## CH₂ adsorbate on Ru(0001) predosed with 1.3 cod per square nanometre, 1.59 nm² cell, cod: 1,5-cyclooctadiene
rev-vdW-DF2 results
shortest bond from adsorbate C to surface Ru: 2.07 Å
shortest bond from adsorbate H to surface Ru: 1.81 Å
longest C-H bond length within the adsorbate: 1.22 Å